First-principles data

crystal; symmetry; system; method; remark; directional harmonic mean hole mass ⟨1/m_h*⟩⁻¹ [m_e]
RbLiHfF₆; P312, trigonal; -; DFT-HSE06; doubtful; 6.041
Pb₄GeS₂Se₃; R-3m, rhombohedral; on the lattice of Pb4SnS2Se3; DFT-PBEsol; doubtful: the gap is so narrow that the bands may be inverted; 0.097
ZrSnS₄; P-4m2, tetragonal; -; DFT-PBEsol; -; 0.651
CsGaTe₂; Ama2, orthorhombic; +2.25% shear strain between [100] and [001]; HLE17; doubtful; 1.323
C₁₀H₄Cl₂N₂S; P-1, triclinic; at 1.5 GPa; r2SCAN+D3(BJ); doubtful; 1.280
SnSi₃S₈; C2, monoclinic; -; DFT-PBEsol; -; 0.797
BiMoN3; Ama2; -1% uniaxial strain along [100]; SCAN; -; 0.443
Ag₂MgSiS₄; Pmn2₁, orthorhombic; -; DFT-r2SCAN; -; 1.044